First-principles data

BaNi in P63/mmc, on the lattice of BaPt | DFT (PBEsol) | softest optical mode frequency at q = 0 (negative if unstable) -39.01 cm⁻¹
elemental bismuth-I, +1.5% uniaxial strain along [1-100] | BEEF-vdW (remark: without LO-TO splitting) | highest phonon wavenumber at q = 0 (without LO–TO splitting) 104 cm⁻¹ [experiment: unstrained Bi (rhombohedral, R-3m): highest zone-centre phonon = 100 cm⁻¹ (inelastic neutron scattering)]
orthorhombic MgSiN2 in Pna21 | optB88-vdW (remark: doubtful: it includes the strain energy of another functional's geometry) | formation energy from the elements -1.38 eV/atom
CuTi5 in P4/mmm, tetragonal | DFT (PBEsol) | V/N 15.7 A^3/atom
ilmenite-type magnesium metasilicate, +1.5% uniaxial strain along [1-100], other dimensions held | r2SCAN meta-GGA | strain energy 2.786 meV per atom | axial stress under uniaxial loading (tensile positive) 6.704 GPa
BaIr in R-3m, at 2 GPa | r²SCAN+D3(BJ) (remark: doubtful) | spin polarisation in the vicinity of the Fermi level -15.50 %
BaRh3B2 in P6/mmm, +2% biaxial strain in the (0001) plane | r2SCAN meta-GGA | unit cell dimension a 5.857 Å | cell length c 2.931 Å | crystallographic density Dx 8.918 g/cm3 | average nearest-neighbor distance 2.353 Å | min. Rh–1NN distance 2.238 Å | distance from rhodium to the furthest atom in its first coordination sphere 2.238 Å
LuYRbF7 in Amm2, orthorhombic | DFT (PBEsol) | softest optical mode frequency at q = 0 (negative if unstable) 51.16 cm⁻¹ | relative permittivity εr (electronic contribution, averaged over directions) 2.246 | long-wavelength refractive index n∞ averaged over polarisation directions 1.498
Al2Ga2Ca in P4/nmm, tetragonal | PET-OMat-S (machine-learned potential) (remark: without LO-TO splitting) | highest phonon wavenumber at q = 0 (without LO–TO splitting) 337 cm⁻¹
RbNaPtC2 in P3m1 | evGW0@r²SCAN | computed bandgap 1.13 eV
Ag5CuPt2La4 in Fmm2, orthorhombic | WC | density of electronic states g(E) within roughly 0.4 eV on either side of the Fermi level 0.670 states/eV per atom
AlZnV4C2 in P-6m2, hexagonal | MS2 | density of electronic states g(E) within roughly 0.2 eV on either side of the Fermi level 0.603 states/eV per atom
La2Cd in Cmcm, orthorhombic | PET-MAD-S 1.6 (machine-learned potential) (remark: doubtful: it relaxed to a cell whose proportions differ from the given one's by over 8%) | formation energy from the elements -0.25 eV/atom
SnCaTe2 in P4/mmm, tetragonal | SCAN | V/N 32.2 A^3/atom
AlInS3 in R32, rhombohedral | r2SCAN meta-GGA | unit cell dimension a 6.339 Å | cell length c 16.99 Å | crystallographic density Dx 4.011 g/cm3 | average nearest-neighbor distance 2.458 Å
Ba3La4Se9 in R3 | DFT (PBEsol) | elastic constant C33 74.60 GPa | elastic constant C44 16.77 GPa | VRH Poisson's ratio 0.346 | speed of sound (longitudinal, polycrystalline) 3.560 km s⁻¹ | transverse wave speed cT in a polycrystalline solid 1.729 km s⁻¹ | θD from elastic constants 177.2 K
TiHfN2S in I4mm, tetragonal, -1% biaxial strain in the (001) plane | DFT (PBEsol) | computed direct gap Eg,dir 0.629 eV
Pb2Sn2HgTe5 in Cm | SevenNet-l3i5 (machine-learned potential) | V/N 34.0 A^3/atom
Mg2Rb2H4ClF in I4/mmm, tetragonal | DFT (PBEsol) | CBM effective mass 0.37 mₑ
Ba4Ge2SeS7 in P1, triclinic | PET-OMat-S (machine-learned potential) | formation energy from the elements -1.45 eV/atom
ZnTiHf in P4/nmm, tetragonal | DFT (PBEsol) (remark: without LO-TO splitting) | highest phonon wavenumber at q = 0 (without LO–TO splitting) 279 cm⁻¹
Hg5CdSe2Te4 in Cm, monoclinic, at 3 GPa | r2SCAN meta-GGA | unit cell dimension a 14.80 Å | lattice constant b 4.477 Å | cell length c 12.56 Å | crystallographic density Dx 7.856 g/cm3 | average nearest-neighbor distance 2.691 Å | min. Se–1NN distance 2.614 Å
VCu2NaSe4 in P-42m, tetragonal | DFT (PBEsol) (remark: without LO-TO splitting) | highest phonon wavenumber at q = 0 (without LO–TO splitting) 359 cm⁻¹
ZnRh2Ta in Pmmm, orthorhombic | r2SCAN meta-GGA | V/N 14.6 A^3/atom